{"formula": "amorphous SiO2 with 4.1 OH/nm²", "case": "reaction benzotriazole → C6H4N3* + H* (by N-H scission, opening one of the surface's Si-O bonds), surface cell area 1.45 nm²", "xc": "r2SCAN+rVV10", "remark": "one patch of a glass that a learned potential made; the slab has a lower form", "H-O distance at the transition state (a bond that the reaction forms) [Å]": 1.32, "N-Si distance at the transition state (a bond that the reaction forms) [Å]": 1.92, "N-H distance at the transition state (a bond that the reaction breaks) [Å]": 1.17, "O-Si distance at the transition state (a bond that the reaction breaks) [Å]": 2.11, "lower bound on the transition state's imaginary frequency [cm-1]": 605}
{"formula": "amorphous Al2O3 with 7.2 OH/nm²", "case": "reaction imidazole → N2C3H3* + H* (by N-H scission), surface cell area 1.11 nm²", "xc": "r2SCAN+rVV10", "remark": "one patch of a glass that a learned potential made; the slab has a lower form", "H-O distance at the transition state (a bond that the reaction forms) [Å]": 1.05, "N-Al distance at the transition state (a bond that the reaction forms) [Å]": 2.24, "N-H distance at the transition state (a bond that the reaction breaks) [Å]": 1.57, "lower bound on the transition state's imaginary frequency [cm-1]": 111}
{"formula": "amorphous TiO2 with 4.1 OH/nm²", "case": "reaction aniline → aniline* (which only swaps a proton with the surface), surface cell area 1.46 nm²", "xc": "r2SCAN+rVV10", "remark": "one patch of a glass that a learned potential made; the saddle may be that of another motion", "H-O distance at the transition state (a bond that the reaction forms) [Å]": 0.96, "N-Ti distance at the transition state (a bond that the reaction forms) [Å]": 1.95, "N-H distance at the transition state (a bond that the reaction breaks) [Å]": 3.68, "lower bound on the transition state's imaginary frequency [cm-1]": 210}
{"formula": "surface product of MoOF4 + N-H* → N-MoOF3* + HF on a-Si3N4 with 4.3 NH2 and 4.3 NH sites per square nanometer", "case": "reaction MoOF3* + H2 → MoHF3(OH)*, surface cell area 1.16 nm²", "xc": "r2SCAN+rVV10", "remark": "one patch of a glass that a learned potential made; the slab has a lower form", "H-O distance at the transition state (a bond that the reaction forms) [Å]": 1.21, "Mo-H distance at the transition state (a bond that the reaction forms) [Å]": 1.90, "H-H distance at the transition state (a bond that the reaction breaks) [Å]": 1.04, "lower bound on the transition state's imaginary frequency [cm-1]": 1454}